First-principles data

free-standing fluorite (Fm-3m) CeO2(111) slab with 5 cation layers, 7 H2O(ads) per side per cell, cell area 51 Å² / r2SCAN on r2SCAN+rVV10 geometries (remark: not checked against measurements) / energy relative to the bulk cubic (fluorite, Fm-3m) phase and free H2O at 0 K -222.3 meV per cation